## SiF3CH3* → CH3* + SiF3* on Ni-terminated δ-Ni2Si(100) (lattice parameters b < a < c)
harmonic transition-state theory on RPBE//rev-vdW-DF2 results
remark: the reactant is unbound in this method, so this means little
base-10 logarithm of the forward reaction rate constant in s⁻¹ at 200 °C: 0.9
base-10 logarithm of the forward reaction rate constant in s⁻¹ at 300 °C: 2.7
base-10 logarithm of the forward reaction rate constant in s⁻¹ at 400 °C: 4.0

## 3C-silicon carbide in F-43m, Ca substituting for Si, defect charge -1, spin moment 1 μB, phonon-electron scattering not included
HSE06 (partly with r2SCAN force constants) + T-matrix and Boltzmann transport results
remark: the same calculation in r2SCAN missed its lab check on dopants that give free carriers; the defect's scattering is probably a little low; leaves out scattering by the defect's spin or reorientation; may not be converged in the phonon mesh; from a small supercell, whose images affect the defect strongly
phonon thermal conductivity at 300 K and a defect density of 1 × 10¹⁷ cm⁻³: 538 W/m·K
lattice component of the thermal conductivity at 300 K with 1 × 10¹⁸ defects per cm³: 511 W/m·K
κ_lat(300 K) at a defect concentration of 1×10¹⁹ cm⁻³: 402 W/m·K
lattice thermal conductivity κL (300 K, 1e20 defects/cm³): 223 W/m·K

## Σ7(321)[-111] symmetric tilt GB of CsCl-type RuAl with Al replacing Ru, segregant areal density 1.0 nm^-2
r2SCAN + Landauer transport results
remark: this method missed its lab check on pure metals' clean boundaries; may not be converged
ΔRA relative to the clean boundary: 0 fΩ m²
resistance-area product: 1.12 fΩ m²
electron reflection coefficient R (mean): 60.5 %
G/A (Landauer): 0.5401 ×10¹⁵ S/m²

## oxygen vacancy (V_O) in amorphous indium gallium zinc oxide with In:Ga:Zn = 1:2:1, site mean
HISS results
remark: a learned potential made the glass; not checked against measurements
lowest single-hop vacancy migration barrier, charge +2: 0.64 eV